Calculated properties

AsC$_{2}$GaTi$_{4}$ [P$\bar{6}$m2]
functional: SevenNet-0 (machine-learned potential)
V/N: 13.7 Å^3/atom

MgSc$_{4}$Zr [P4/mmm]
functional: GGA-PBEsol
V/N: 23.0 Å^3/atom